compound  symmetry  case  functional  remark  result
SnSi7  P-43m  -  PET-OMAD-S (machine-learned potential)  -  lowest optical phonon at the zone centre (negative if imaginary) 82.78 cm⁻¹
ordered Cd₀.₅Hg₀.₅Te  P3m1  under uniaxial strain of +1% in the [112̄0] direction, other dimensions fixed  PBEsol  -  lowest optical phonon at the zone centre (negative if imaginary) 22.84 cm⁻¹
HfCo₂NiSi₄  Pm  using the HfPt₂NiSi₄ cell parameters  r2SCAN  -  calculated band gap 0.0 eV
Pb₅Si₆  C2/c  under an applied pressure of 6 GPa  MACE-MPA-0 (machine-learned potential)  -  volume 22 Å³/atom
Fe₃Co₂Ni  P3̄m1  -  LDA  -  net moment 1.9 μB/atom
TiCrC2  R-3m  +1.6% biaxial strain in the (0001) plane  PBEsol  -  volume 9 Å³/atom
MgGaAlO₄  Imma  biaxially strained by +1.5% in the (001) plane  PBEsol  -  volume 10 Å³/atom
Bi5SbSeTe8  -  sheet, +2% biaxial strain in its plane  MS2  -  mean electron mass 0.09 m_e
chromium antimony trisulfide  -  two-dimensional (2D) nanosheet, +2.4% in-plane biaxial strain  HSE03  doubtful: this k-mesh is coarse for a metal  work function 5.2 eV
sodium bismuthate  R3c  -  r2SCAN  -  shear modulus (Hill average) 63.49 GPa; Young's modulus (Hill average) 159.4 GPa; elastic constant C11 196.8 GPa; elastic constant C12 65.07 GPa; elastic constant C13 73.72 GPa
LiNO₂  Imm2  -  PBEsol+D3  without LO-TO splitting  top optical phonon 1335 cm-1
Mo₆Fe₄Ni₂C  Fd3̄m  -  PBE  -  calculated gap between filled and empty bands at the mesh's k-points, which can be wider than the band gap (0 if under 0.1 eV) 0.00 eV